Formula & Theory & Distance to the nearest Cu atom (at the easiest hop's saddle) [Å] & Height above the clean surface's outermost atom (at the easiest hop's saddle) [Å] & Bader charge (at the easiest hop's saddle) [e] & Magnitude of its Hirshfeld spin moment (at the easiest hop's saddle) [μB] \\
\hline
one adsorbed Mo atom on a (110)-oriented Cu substrate compressed by 3% along both in-plane directions & r2SCAN+rVV10 & 2.47 & 1.27 & 0.40 & 3.36 \\